## InGa$_5$As$_3$P$_3$ (#156)
r²SCAN results
remark: doubtful: it includes the strain energy of another functional's geometry
formation energy from the elements: -0.4 eV atom⁻¹

## TaO$_2$F (tantalum dioxyfluoride) (#123)
GGA-PBEsol results
formation energy from the elements: -2.9 eV atom⁻¹

## In$_2$GaAs$_2$P$_5$ (#160)
r²SCAN results
mean density of states in a window of roughly ±0.2 eV centred on E$_F$: 0.096 states/eV per atom

## IrCo3 (Pm-3m), on the lattice of TiCo3
GGA-PBE results
magnetization M: 1.2 Bohr magnetons per atom

## Co$_3$NiGe$_4$ (#146)
LDA results
remark: doubtful: the k-mesh, or the interpolation on it, may be too coarse
mean density of states in a window of roughly ±0.2 eV centred on E$_F$: 0.424 states/eV per atom

## LaYC2I2 (Cm), +2.4% biaxial strain in the (001) plane
vdW-DF-cx results
calculated energy gap: 0.0 eV

## Ga$_2$CS (#156), (0001) plane strained biaxially by +1%
GGA-PBE results
E(ε) − E(0): 2.302 meV/atom
mean in-plane stress (negative in compression): 2.385 GPa

## WMo$_3$Se$_2$Te$_6$ (#6), (001) plane strained biaxially by +0.5%
rev-vdW-DF2 results
E(ε) − E(0): 0.545 meV/atom
mean in-plane stress (negative in compression): 0.799 GPa